Calculated properties

r2SCAN+rVV10 with HSE06 band edges predicts that a Se_Si center in SiSe2 (silicon(IV) selenide) (space group P21/c) (on the 4e position, fractional coordinates 0.34, 0.15, 0.72) has an unpaired electron number in the q = +2 state of 0.00, an unpaired electron number in the q = +1 state of 1, an unpaired electron number in the q = 0 state of 0.00, an unpaired electron number in the q = -1 state of 1 and an unpaired electron number in the q = -2 state of 0.00.

r2SCAN+rVV10 with HSE06 band edges predicts that La on Ca's site in CaMg2Bi2 (space group P-3m1) (remark: further charges may be stable) has an unpaired electron number in the q = +1 state of 0.00 and an unpaired electron number in the q = 0 state of 1.

r2SCAN with HSE06 band edges gives a N_O center in HT-clinoenstatite magnesium metasilicate (on the 8f position with (x, y, z) = (0.15, 0.47, 0.88)) an unpaired electron number in the q = +1 state of 0.00, an unpaired electron number in the q = 0 state of 1 and an unpaired electron number in the q = -1 state of 0.00.

r2SCAN with HSE06 band edges predicts that a V_O center in LiNb3O8 (lithium triniobate) (space group Cmcm) (on the 4c site with fractional coordinates (0, 0.92, 0.25)) (remark: further charges may be stable) has an unpaired electron number in the q = +2 state of 0.00, an unpaired electron number in the q = +1 state of 1 and an unpaired electron number in the q = 0 state of 0.00.

r2SCAN+rVV10 with HSE06 band edges gives a S_O center in TaOI2 (space group C2/m) an unpaired electron number in the q = 0 state of 0.00 and an unpaired electron number in the q = -1 state of 1.

r2SCAN with HSE06 band edges predicts that a V_P center in AlAgP2S6 (space group Fdd2) has an unpaired electron number in the q = +1 state of 0.00, an unpaired electron number in the q = 0 state of 1 and an unpaired electron number in the q = -1 state of 0.00.

r2SCAN+rVV10 with HSE06 band edges gives a Cl_O center in α-vanadia (space group Pmmn) (on the 4e position, fractional coordinates 0.25, 0.1, 0.49) (remark: further charges may be stable) an unpaired electron number in the q = +1 state of 0.00 and an unpaired electron number in the q = 0 state of 1.

r2SCAN+rVV10 with HSE06 band edges predicts that Ni on Zn's site in HgZnSe2 (space group I-42d) has an unpaired electron number in the q = +1 state of 3 and an unpaired electron number in the q = 0 state of 2.

r2SCAN with HSE06 band edges predicts that a V_Ga center in GaScSr2S5 (space group Cmc21) has an unpaired electron number in the q = +3 state of 0.00, an unpaired electron number in the q = +2 state of 1, an unpaired electron number in the q = +1 state of 0.00, an unpaired electron number in the q = -1 state of 0.00, an unpaired electron number in the q = -2 state of 1 and an unpaired electron number in the q = -3 state of 0.00.

r2SCAN+rVV10 with HSE06 band edges gives an O_Bi center in BiMgBa2Sb (space group Cmc21) an unpaired electron number in the q = +1 state of 0.00 and an unpaired electron number in the q = 0 state of 1.

r2SCAN+rVV10 with HSE06 band edges predicts that Fe on Al's site in Al4SnSe7 (space group Pc) (site 2a at 0.5 0.07 0.0) (remark: further charges may be stable) has an unpaired electron number in the q = 0 state of 5, an unpaired electron number in the q = -1 state of 4 and an unpaired electron number in the q = -2 state of 3.

r2SCAN with HSE06 band edges predicts that a Fe_Al center in AlLa3O6 (space group Cmc21) has an unpaired electron number in the q = -3 state of 2.

r2SCAN with HSE06 band edges predicts that a Rh_Si center in α-trisilicon tetranitride (on the 6c site with fractional coordinates (0.08, 0.51, 0)) has an unpaired electron number in the q = +1 state of 0.00, an unpaired electron number in the q = 0 state of 1, an unpaired electron number in the q = -2 state of 1 and an unpaired electron number in the q = -3 state of 0.00.

r2SCAN with HSE06 band edges gives a W_i center in W2O11P2 (space group Pnma) (remark: further charges may be stable) an unpaired electron number in the q = +6 state of 0.00, an unpaired electron number in the q = +5 state of 1, an unpaired electron number in the q = +4 state of 2, an unpaired electron number in the q = +3 state of 3 and an unpaired electron number in the q = +2 state of 2.

r2SCAN with HSE06 band edges predicts that a V_Pt center in pyrite-type platinum diarsenide (remark: further charges may be stable) has an unpaired electron number in the q = 0 state of 0.00, an unpaired electron number in the q = -1 state of 1, an unpaired electron number in the q = -3 state of 1 and an unpaired electron number in the q = -4 state of 0.00.

r2SCAN with HSE06 band edges predicts that interstitial Mg in Al7BN8 (space group Cm) has an unpaired electron number in the q = +2 state of 0.00 and an unpaired electron number in the q = +1 state of 1.

r2SCAN with HSE06 band edges predicts that a v_Mg center in brannerite-type magnesium metavanadate has an unpaired electron number in the q = +4 state of 0.00, an unpaired electron number in the q = +3 state of 1, an unpaired electron number in the q = +2 state of 2, an unpaired electron number in the q = +1 state of 1, an unpaired electron number in the q = 0 state of 0.00 and an unpaired electron number in the q = -2 state of 0.00.

r2SCAN with HSE06 band edges predicts that Mg vacancy in Bi2MgO4 (space group C2/m) has an unpaired electron number in the q = +3 state of 1, an unpaired electron number in the q = +1 state of 1, an unpaired electron number in the q = 0 state of 0.00 and an unpaired electron number in the q = -2 state of 0.00.

r2SCAN with HSE06 band edges predicts that Te on As's site in Ti2Ir2BiAs (space group Pm) (site 1b at 0.62 0.5 0.39) (remark: further charges may be stable) has an unpaired electron number in the q = +1 state of 0.00 and an unpaired electron number in the q = 0 state of 1.

r2SCAN+rVV10 with HSE06 band edges predicts that an As_S center in Cs3AsS4 (cesium tetrathioarsenate) (space group Pnma) (Wyckoff 8d, x = 0.17, y = 0.59, z = 0.96) has an unpaired electron number in the q = +2 state of 1, an unpaired electron number in the q = +1 state of 0.00, an unpaired electron number in the q = 0 state of 1 and an unpaired electron number in the q = -1 state of 0.00.

r2SCAN with HSE06 band edges predicts that Li on Mg's site in Mg3BN3 (space group P4/mmm) (site 2h at 0.5 0.5 0.26) (remark: further charges may be stable) has an unpaired electron number in the q = 0 state of 1 and an unpaired electron number in the q = -1 state of 0.00.

r2SCAN with HSE06 band edges predicts that a W_As center in As2O5 (diarsenic pentoxide) (space group P212121) (at (0.12, 0.65, 0.9), Wyckoff 4a) (remark: further charges may be stable) has an unpaired electron number in the q = +1 state of 0.00 and an unpaired electron number in the q = 0 state of 1.

r2SCAN with HSE06 band edges predicts that a Si_i center in LiSi2N3 (space group Cmc21) has an unpaired electron number in the q = -2 state of 0.00 and an unpaired electron number in the q = -3 state of 1.

r2SCAN with HSE06 band edges gives an O_i center in Pd3CaBa2O6 (space group Fmmm) (remark: further charges may be stable) an unpaired electron number in the q = 0 state of 2, an unpaired electron number in the q = -1 state of 1 and an unpaired electron number in the q = -2 state of 0.00.